At the r2SCAN+rVV10 level, a Cd$_{5}$S$_{4}$Te(100) slab in I$\bar{4}$m2, no. 119 (terminated by Cd5S4Te over Cd5S4Te, from the bulk band edges) shows a conduction band minimum below the vacuum level of 4.77 eV.

At the r2SCAN+rVV10 level, the (010) surface of BaAu2SnS4 in C2221 (ending in Ba over 2 S, from the bulk band edges) shows a conduction band minimum below the vacuum level of 3.27 eV.

According to hybrid DFT (HSE06), a Cs$_{2}$HgI$_{4}$(10$\bar{1}$) slab in P2$_{1}$/m, no. 11 (terminated by Cs over I, from the bulk band edges) has a conduction band minimum below the vacuum level of 2.85 eV.

According to r2SCAN+rVV10, an Ag$_{2}$SnTe$_{4}$Zn(001) slab in I$\bar{4}$, no. 82 (terminated by a half layer of AgZn over 2 Te, from the bulk band edges) has a conduction band minimum below the vacuum level of 4.57 eV.